| Compound | Space group | Theory | Magnetic moment [μB per atom] |
|---|---|---|---|
| Cu2Al2Se3S | C2 | HSE | 0.0 |
| As2MnO7Zn | No. 14 | r²SCAN+U | 0.0 |